gamma-TiAl in P4/mmm, No. 123 was studied in PBEsol (remark: without LO-TO splitting), where its highest zone-center phonon equals 310 cm-1. Within PBEsol, Sr2InO3H in I4mm (remark: without LO-TO splitting) is found to have a highest zone-center phonon of 999 cm-1. ordered Al0.75In0.25Se in Pm-3m, No. 221 was studied in PBEsol (remark: without LO-TO splitting), where its highest zone-center phonon equals 185 cm-1. FeSi-type RuSi in P213 (+3% uniaxial strain along [001]) was studied in r2SCAN (remark: without LO-TO splitting), where its highest zone-center phonon equals 444 cm-1.